Simulation summary

Q: What does r²SCAN on r²SCAN+rVV10 geometries give for a slab model of the tetragonal ZrO₂ (001) surface (P42/nmc, free-standing, 6 cation layers) (indexed on a 3.6 × 3.6 × 5.2 Å cell, with 1 × (O replaced by 2 F) on each face per 26 Å² cell) (remark: not checked against measurements; the film left that phase as it relaxed, and what it became depends on the search)?
A: The slab excess energy over the bulk crystal and isolated HF and H₂O at 0 K, divided by the combined area of both faces is -0.237 J m⁻², the total energy referenced to the monoclinic (P21/c) bulk crystal and isolated HF and H₂O at T = 0 K is 16.1 meV per cation, the formation energy of the F-substituted slab from the clean slab and HF with loss of H₂O, per O replaced by 2 F (negative if favourable) is -2.616 eV and the unsigned vacuum potential jump ΔV_vac between opposite faces is 0.00 eV.

Task: estimate the r²SCAN on r²SCAN+rVV10 geometries result for a slab model of the orthorhombic Pca21 HfO₂ (100) surface (free-standing, 6 cation layers) (polar axis c, in-plane lattice relaxed, with areas as cut, bare) (remark: not checked against measurements; the film left that phase as it relaxed, and what it became depends on the search).
Answer: surface excess energy per unit area relative to the parent crystal, averaged over both sides 1.264 J m⁻², excess energy over the monoclinic bulk crystal (space group P21/c) 393.9 meV per cation and unsigned vacuum potential jump ΔV_vac between opposite faces 0.00 eV